First-principles data

We ran DFT (r2SCAN) on monoclinic Bi1 Cu1 Pd4 [C2/m, no. 12] and found that its ω_p is 5.16 eV, its Fermi velocity v_F (rms) is 6.49 ×10⁵ m/s, its bulk resistivity × electron mean free path is 12.5 ×10⁻¹⁶ Ω m², its minimum plasma energy ħω_p is 4.31 eV, its Drude plasma energy (maximum over directions) is 5.70 eV and its ρλ along the most favorable axis is 10.0 ×10⁻¹⁶ Ω m².
We ran r2SCAN+rVV10 on CsAuTiSe3 [C2/m] and found that its number of electrons in occupied 4p states per Se atom is 4.7 and its centroid of the occupied Se 4p PDOS (E_VBM = 0) is -2.05 eV.
When trigonal F6 Li1 Rb1 Si1 [P312, no. 149] is calculated with hybrid DFT (HSE06), the calculated minimum direct band gap is 9.39 eV and the calculated energy gap including spin-orbit interaction is 9.31 eV.
When cubic Ag3 P1 S4 [P-43n, no. 218] is calculated with r2SCAN shifted to the HSE06 gap, the absorption coefficient at 589 nm from direct transitions is 0.22 per μm and the maximum theoretical PV efficiency for a 0.5-micrometer-thick absorber (direct absorption only) is 8.9 %.
When clinopyroxene NaMnGe2O6 is calculated with r2SCAN+U, the elastic tensor component C11 is 209 GPa, the elastic tensor component C12 is 67.8 GPa, the elastic tensor component C13 is 45.1 GPa, the elastic tensor component C22 is 168 GPa, the elastic tensor component C23 is 50.7 GPa and the elastic tensor component C33 is 190 GPa.
When monoclinic Ga4 La3 Ni2 [C2/m, no. 12] is calculated with DFT (r2SCAN), the bulk modulus B is 70 GPa.
When trigonal As1 O8 Rb1 V2 [P-3, no. 147] is calculated with r2SCAN + spin-orbit coupling, the spin-orbit-induced spin splitting in the valence band is 0.00 meV, the valence-band linear Rashba/Dresselhaus spin-splitting coefficient is 0.00 eV Å, the CB spin splitting is 0.00 meV and the conduction-band spin-splitting constant α is 0.00 eV Å.
We ran r2SCAN+rVV10 on orthorhombic F2 Rb5 S4 Ta1 [Amm2, no. 38] and found that its atomisation energy per atom including spin-orbit effects is 4.07 eV/atom.